Computed values

Crystal, Symmetry, Theory, Result
Nb2CAs MAX phase, -, DFT-r2SCAN, average Nb Bader charge 1.49 e; average C Bader charge -1.87 e; average As Bader charge -1.12 e
MnCoCuGa, "F-43m, #216", DFT-r2SCAN, average Mn Bader charge 0.57 e; average Co Bader charge -0.29 e; average Cu Bader charge -0.38 e; average Ga Bader charge 0.09 e
NaOH·4H2O, P212121, r²SCAN+rVV10, average Na Bader charge 0.89 e; average O Bader charge -1.28 e; average H Bader charge 0.61 e
Y2FeGaC, "P4/mmm, #123", DFT-r2SCAN, average Y Bader charge 1.67 e; average Fe Bader charge 0.06 e; average Ga Bader charge -1.52 e; average C Bader charge -1.88 e
LiRa2ReO6, Fm-3m, DFT-r2SCAN, average Li Bader charge 0.92 e; average Ra Bader charge 1.67 e; average Re Bader charge 3.05 e; average O Bader charge -1.22 e
IrCu3, "P4/nmm, #129", DFT-r2SCAN, average Ir Bader charge -0.15 e; average Cu Bader charge 0.05 e
Be2MnBr6, "Ibam, #72", r²SCAN+U+rVV10, average Be Bader charge 1.69 e; average Mn Bader charge 1.33 e; average Br Bader charge -0.78 e
MgNi15Ge4, "P4/mmm, #123", DFT-r2SCAN, average Mg Bader charge 1.59 e; average Ni Bader charge -0.16 e; average Ge Bader charge 0.22 e